First-principles data

GAM run on BaInP (space group Pnma), Se substituting for P, 1 in 8 (remark: doubtful: it includes the strain energy of another functional's geometry) finished: ΔE_sub = -0.8 eV